Simulation summary

uncovered (-111) face of HfO2 in the monoclinic phase, one impact of a neutral 50 eV Ne atom, incident along the normal, aimed at a point 0.1 Å from the highest Hf atom, on a line that passes 1.69 Å from O at the top and 0.10 Å from Hf 0.9 Å below the top, slab at 0 K, depths below the host's highest atom, negative above it; r2SCAN molecular dynamics (remark: the pseudopotentials make the closest collision's repulsion too high; one trajectory, not a mean); kinetic energy of the substrate at t = 19 fs: 16.95 eV; kinetic energy of the substrate at t = 22.8 fs: 16.43 eV; kinetic energy of the substrate at t = 26.5 fs: 15.32 eV; kinetic energy of the substrate at t = 30.2 fs: 14.37 eV; kinetic energy of the substrate at t = 72.2 fs: 7.58 eV; kinetic energy of the substrate at t = 113.2 fs: 5.52 eV
pristine Ru(0001), one impact of a neutral 25 eV F atom, incident along the normal, aimed at a point 0.1 Å from the highest Ru atom, on a line that passes 0.10 Å from Ru at the top and 1.48 Å from Ru 2.0 Å below the top, slab at 0 K, depths below the host's highest atom, negative above it; r2SCAN molecular dynamics (remark: one trajectory, not a mean); kinetic energy of the substrate at t = 25.4 fs: 9.58 eV; kinetic energy of the substrate at t = 66 fs: 4.77 eV; kinetic energy of the substrate at t = 107.6 fs: 3.57 eV